Simulation summary

Within HSE06, the (001) face of Ti2TaCo3 (space group Imma) (17.6 Å slab) is found to have an electron work function of 4.47 eV.
The (10-10) face of ordered Ta1.5Nb1.5Pt (space group R32) (8.4 Å slab) was studied in PBEsol, where its electron work function equals 4.15 eV.